{"formula": "C₁₂H₁₈N₈O₆", "sg": "P1̄, triclinic", "xc": "r2SCAN+rVV10", "⟨q_Bader⟩(C) [e]": 0.53, "⟨q_Bader⟩(H) [e]": 0.18, "⟨q_Bader⟩(O) [e]": -0.58, "⟨q_Bader⟩(N) [e]": -0.77}
{"formula": "PrB₂O₄Cl", "sg": "P1̄, triclinic", "xc": "r2SCAN meta-GGA", "⟨q_Bader⟩(Pr) [e]": 2.32, "⟨q_Bader⟩(B) [e]": 2.43, "⟨q_Bader⟩(O) [e]": -1.61, "⟨q_Bader⟩(Cl) [e]": -0.76}
{"formula": "Mo₄AlGeC₂", "sg": "P6̄m2, hexagonal", "xc": "r2SCAN meta-GGA", "DOS at EF [per eV per atom]": 0.53}
{"formula": "CsK₅I₆", "sg": "C2/m, monoclinic", "xc": "r2SCAN+SOC", "spin splitting of the valence band [meV]": 0.00, "linear-in-k valence-band spin-splitting parameter [eV Å]": 0.00, "spin-splitting energy ΔE (CB) [meV]": 0.00, "conduction-band spin-splitting coefficient α [eV Å]": 0.00}
{"formula": "SrLa₅F₁₇", "sg": "Cm, monoclinic", "xc": "r2SCAN meta-GGA", "E_hull [meV/atom]": 28, "atomization energy per atom [eV atom⁻¹]": 6.03, "crystal density [g/cm³]": 5.58}
{"formula": "CoFe2(PO4)3", "sg": "R-3c", "xc": "r2SCAN+U", "main component Vzz of the EFG tensor at P [×10²¹ V/m²]": 1.96, "ηQ(P)": 0.41}
{"formula": "Zr₄Ru₅Al", "sg": "P4/mmm, tetragonal", "xc": "r2SCAN meta-GGA", "reflectivity (450 nm) [%]": 51, "reflectivity (550 nm) [%]": 49, "reflectivity (633 nm) [%]": 49, "reflectivity (650 nm) [%]": 50}
{"formula": "CaPd₂Pt", "sg": "R3̄m, rhombohedral", "xc": "r2SCAN meta-GGA", "CIE 1976 lightness": 82, "a* coordinate in CIELAB color space": 1, "colour coordinate b*": 5, "C* (CIELAB color)": 5}